DFT results

Calculations on MnFe3Pd3Ni (space group #25) (+2.4% (001) biaxial strain) with mBEEF yield a magnetization M of 1.9 Bohr magnetons per atom.

Calculations on AgGaClBr3 (space group #1) with DFT-r2SCAN (remark: without LO-TO splitting) yield a highest Γ-point phonon frequency of 347 1/cm.

Calculations on SrV10O15 (space group #64) with DFT-PBEsol yield a longest O bond length in the first coordination shell of 2.166 Å.

With rVV10, we obtain for CSe2 (space group #136) (P41212 starting geometry) a mean atomic volume of 30 Å3/atom.

With PET-OMat-S (machine-learned potential), we obtain for GeCoSi (space group Pnma) a ΔE_f of -0.1 eV/atom.

With DFT-r2SCAN, we obtain for Ru3ZnSi2 (space group #123) (at a pressure of 9 GPa) an a of 2.887 Å, a length of lattice vector c of 8.858 Å, a ρ_calc of 9.551 g cm⁻³ and a mean nearest-neighbour (NN) spacing of 2.474 Å.

Calculations on RbCuMnTe2 (space group #119) (uniaxial strain ∥ [001]: -2.4%) with PBEsol+SOC yield a maximum site-projected spin moment of 4.147 μ_B and a magnitude of the largest atomic orbital magnetic moment of 0.031 μ_B.

Calculations on blue gold (AuIn2) (under uniaxial strain of +1.5% in the [111] direction, other dimensions fixed) with SCAN+rVV10 yield a DOS within ~0.2 eV of E_F of 0.292 states/eV per atom, a mean Fermi velocity ⟨v_F⟩ of 12.42 10⁵ m/s, an energy relative to the unstrained structure of -1.871 meV/atom and a σ (uniaxial, tension positive) of 0.419 GPa.